Calculated properties

## Zr4S7Se [Cm, monoclinic], two-dimensional structure, 1 layer
GW (G₀W₀@PBEsol) results
computed E_g: 2.25 eV

## HgK2GeI6 [R3, rhombohedral]
hybrid DFT (HSE06) results
computed maximum gap around the Fermi energy: 2.690 eV
computed HOMO-LUMO energy gap ΔE_HL: 2.690 eV

## intermetallic Ba3Ag4In2 [C2/m, monoclinic]
DFT (r2SCAN) results
mean atomic volume: 30.7 A^3/atom

## Al2In3P3As2 [Imm2, orthorhombic], (100) surface, 6.1 Å film
DFT (r2SCAN) results
electron affinity: 4.72 eV